crystal  functional  remark  nearest-neighbor Rh distance at the saddle point of the minimum-barrier hop [Å]  vertical distance above the clean surface's outermost atom at the saddle of the minimum-barrier hop [Å]  Bader charge in the transition state (TS) of the easiest hop [e]  unsigned Hirshfeld spin moment of the adatom in the transition state for the easiest hop [μ_B]
P adatom on Rh(100)  r2SCAN+rVV10  the program warned about an electronic state  2.16  1.73  0.17  0.00